First-principles data

DFT (r2SCAN) gives Cu4 Pt1 Zn5 (space group P4/mmm) a color coordinate L* of 90, an a* of -2, a b* of 35 and a metric chroma C*_ab of 35.

DFT (r2SCAN) predicts that Ag5 Cl8 Li1 (space group I4̄) has a color coordinate L* of 28, an a* of -2, a b* of 2 and a metric chroma C*_ab of 3.

DFT (r2SCAN) predicts that BaIn2Si2 (space group Cmcm) has a color coordinate L* of 78, an a* of 0.00, a b* of -4 and a metric chroma C*_ab of 4.

DFT (r2SCAN) gives Hf2 Nb1 Si2 (space group P4/mbm) a color coordinate L* of 74, an a* of 1, a b* of 2 and a metric chroma C*_ab of 2.

DFT (r2SCAN) gives MnFe3 (space group P-6m2) a color coordinate L* of 79, an a* of 0.00, a b* of 0.00 and a metric chroma C*_ab of 0.00.

DFT (r2SCAN) predicts that Mg14ZnSb (space group P-6m2) has a color coordinate L* of 94, an a* of 0.00, a b* of 0.00 and a metric chroma C*_ab of 0.00.

DFT (r2SCAN) gives RuInSn2 (space group Cmcm) a color coordinate L* of 77, an a* of -1, a b* of -1 and a metric chroma C*_ab of 2.

DFT (r2SCAN) predicts that Ir1 Y2 (space group Pnma) has a color coordinate L* of 74, an a* of 1, a b* of 2 and a metric chroma C*_ab of 2.

DFT (r2SCAN) gives ScPtSi (space group Pnma) a color coordinate L* of 72, an a* of 3, a b* of 1 and a metric chroma C*_ab of 3.

DFT (r2SCAN) gives Ni9 Sb2 Ti1 (space group P4/mmm) a color coordinate L* of 80, an a* of 3, a b* of 1 and a metric chroma C*_ab of 3.

DFT (r2SCAN) predicts that Ga2 Hf1 Pt4 Sc1 (space group P6̄m2) has a color coordinate L* of 70, an a* of 7, a b* of 1 and a metric chroma C*_ab of 7.

DFT (r2SCAN) gives Cu3 Ga1 Y4 (space group R3̄m) a color coordinate L* of 71, an a* of 3, a b* of 2 and a metric chroma C*_ab of 4.